Computed values

1. clean (10-10)-oriented ruthenium surface, recoil ejection of Ru from the surface, outermost Ru atom (8 Ru–Ru bonds to the surface) given a recoil energy of 8.388 eV along the outward normal, 0.92 nm² cell, 0 K, single trajectory: r2SCAN molecular dynamics peak restoring force on Ru 3.15 eV/Å, vertical distance risen by Ru at the point of strongest force 1.28 angstrom, trajectory angle to the surface normal upon detachment of the ruthenium 2 °, in-plane E_k of the Ru recoil as it escapes the surface 0.00 eV, kinetic energy of the substrate when Ru clears the surface 0.36 eV, displacement of the most displaced slab atom as the ruthenium atom clears the surface 0.09 angstrom
2. amorphous oxide with a metal composition of In:Ga:Zn = 1:2:1, O atom (neighbours Ga at 1.86 Å (which has 5 O), Ga at 1.87 Å (4 O), Zn at 1.92 Å (4 O); 3.73 Å from the defect) at interstitial H (charge -1; as H on metal; nearest metals Zn at 1.6 Å, Ga at 1.9 Å, Ga at 3.0 Å, Ga at 3.1 Å and Ga at 3.2 Å): HSE06 ΔSCF on r2SCAN geometries (remark: not checked against measurements; a learned potential made the glass; usually not the lowest form at this charge; without the cell's charged background, about 0.2 eV higher per unit of positive charge) ΔBE(O 1s) relative to the O mean in the defect-free film -0.53 eV
3. bare (0001)-oriented cobalt surface, surface Co atom (bonded to 9 Co, and to Al of the adsorbate; level with the adsorbate-free surface's top heavy atom; one of 3 alike) beside the adsorbed product of the step AlMe3 → AlMe2* + Me*, adsorbed at a surface density of 1.19 × 10¹⁴ per cm²: r2SCAN on r2SCAN+rVV10 geometries (remark: the product may have lower forms) Bader atomic charge q(Co) in the electronic ground state -0.33 e, q_Bader(Co) with the core hole (hole charge included) -0.35 e, local spin moment m_s(Co) in the ground state 1.73 μ_B, local spin moment of Co in the presence of the core hole 0.43 μ_B, max–min spread in initial-state Co 2p3/2 chemical shifts among like atoms 0.09 eV
4. Si–C bond cleavage by aqueous NH2O⁻ in the low-k organosilicate cluster model Si(OSiH3)2(OH)-CH3, with 3 extra explicit solvent waters and 1 molar etchant, a second alternative (associative) to the lowest-lying pathway found: ωB97M-V/SMD//B3LYP-D4 (remark: this method missed its lab check) ΔG‡ at 25 °C (maximum rise in G from the reactants or any prior minimum) 157.6 kJ mol⁻¹
5. hydroxylated α-Al2O3(0001), with 15.3 bridging OH per nm², band of the bend of CH bonded to two C (the 3rd highest in wavenumber of 9 such; 2 modes per cell) at the reacting site after the step O-H* + SiPh(OMe)3 → O-SiPh(OMe)2* + MeOH, 1.4 nm² cell: r2SCAN+rVV10 (remark: the product may have lower forms) portion of the band attributable to the stated motion 77 %
6. protonolysis reaction VCl4(g) + N2H4(g) → V(NH2NH)Cl3(g) + HCl(g): ωB97X-D3(BJ) length of the reacting V–Cl bond in the first reactant 2.12 angstrom, V–Cl Mayer bond order in the first reactant (reacting bond) 1.20, Hirshfeld charge q_V in reactant 1 0.34 e, internuclear distance of the reacting H–N bond in the second reactant 1.02 angstrom, Mayer's bond order for the reacting hydrogen-nitrogen bond in the second-listed reactant 0.99
7. interstitial Cu inside the layer in free-standing monolayer 1T-PtSe2: r2SCAN+rVV10 (remark: the same atoms are lower as another defect; not checked against measurements) ΔH_f(q = 0) vs fcc Cu 2.24 eV
8. InGaZnO4 (space group P2/m), N on O's site next to Sn on In's site, with its cations ordered, on the In site with 6 O neighbours at a mean 2.19 Å and the O site with 1 Ga + 3 In neighbours at a mean 2.15 Å, net spin 1 μB at charge +3 and 2 μB at charge +2, in a metastable form at charge +2: HISS (remark: it has rearranged away from the named sites; one charge is never the lowest (negative U); the pair isn't bound at some charges; one vibration describes it poorly; from an extrapolated curve; such values missed their lab check) S (q = +2, from the q = +3 geometry) 58
9. Nb diffusion along the Σ5 (210)[001] symmetric tilt grain boundary in fcc Ir: RPBE (remark: the same calculation in r2SCAN missed its lab check; may depend on the cell's width) activation enthalpy of diffusion in the [1-20] direction, including any defect formation enthalpy 2.86 eV, minimum activation energy over directions, referenced to bulk diffusion -1.33 eV, Q_gb,min − Q_bulk + E_seg -1.51 eV
10. Si(111) with a full monolayer of F, one bound to each top Si atom, Cl atom (bonded to Si of the surface) of reacted BCl3 (split into BCl2F (with F from the slab, with no bond to the surface) and Cl (on Si)), adsorbed at a surface density of 0.87 × 10¹⁴ per cm²: PBEsol ΔSCF on r2SCAN+rVV10 geometries (remark: not checked against measurements; an idealized termination; other products may be lower) Cl 2p3/2 core-level shift (CLS) from the line of Cl bound to B in gas-phase BCl3 -1.62 eV
11. ZnTe (space group F-43m, cubic), indium dopant on a zinc site, net charge +1 per defect, number density 1 x 10^20/cm^3, scattering by free charge carriers excluded: PBEsol (partly with r2SCAN force constants) + T-matrix and Boltzmann transport (remark: the same calculation in r2SCAN missed its lab check on dopants that give free carriers; the defect's scattering is probably a little low; the change in the bonds probably reaches beyond the atoms calculated) κ_ph at 300 K for a 20 nm phonon-boundary scattering length 2.68 W/mK, κ_ph at 300 K for a 100 nm phonon-boundary scattering length 5.63 W/mK, κ_ph at 300 K for a 1000 nm phonon-boundary scattering length 11.7 W/mK
12. RuAl/Hf0.5Zr0.5O2/RuAl capacitor (polar Pca2_1 (001) film, (110) electrodes, short-circuited), 8 cation planes thick, ordered alloy, CsCl-type RuAl strained to fit the film, abrupt single-domain model, polarization counted from cubic fluorite, with 1/2 O removed for each outermost cation at its top interface, polarized away from the top interface, planes counted from the interface that the polarization points away from: r2SCAN+rVV10 (remark: not checked against measurements) mean Bader charge per cation in cation plane 7 2.66 e, mean Bader charge per cation in cation plane 8 2.34 e
13. hydroxylated α-cristobalite SiO2(101) (single silanols, 4.9 OH/nm²), band of the symmetric N-C stretch of CH3 bonded to N (2 modes per cell) at the reacting site before the step O-Hf(C5H5)(NMe2)2* → O-HfH(C5H5)(NMe2)* + MeN=CH2 (earlier: HfCp(NMe2)3 binds at O-H and loses NMe2 as HNMe2), cell area 1.6 nm²: PBEsol (remark: not checked against measurements; rough, from few k-points) IR intensity per cell summed over both in-plane directions 100 km/mol
14. gas-phase silylation NiCp(NO) + SiH4 → Ni(SiH3)(NO) + CpH: ωB97X-D3(BJ) (remark: spin-contaminated) length of the reacting Ni–C bond in the first reactant 2.14 angstrom, Ni–C Mayer bond order in the first reactant (reacting bond) 1.74, Hirshfeld charge q_Ni in reactant 1 0.17 e
15. protonolysis reaction WO(OH)3Cl(g) + H2O(g) → WO(OH)4(g) + HCl(g): ωB97M-V//ωB97X-D3(BJ) Eckart tunneling coefficient of the highest-lying transition state at 100 °C 1, Eckart tunneling coefficient of the highest-lying transition state at 200 °C 1, Eckart tunneling coefficient of the highest-lying transition state at 300 °C 1, Eckart tunneling coefficient of the highest-lying transition state at 400 °C 1
16. clean (100) surface of TiN, Al atom (in AlCl2; bonded to 2 Cl, and to N and Ti of the surface) of the adsorbed product of the step AlCl3 → AlCl2* + Cl*, adsorbed at a surface density of 0.86 × 10¹⁴ per cm²: r2SCAN+rVV10 (remark: the product may have lower forms) shortest Al–Cl bond length 2.20 angstrom, longest Al-Cl bond distance 2.21 angstrom, Al–N(surf) bond length 2.00 angstrom, Al–Ti(surf) bond length 2.55 angstrom, z − z(top heavy atom of the adsorbate-free surface) 1.9 angstrom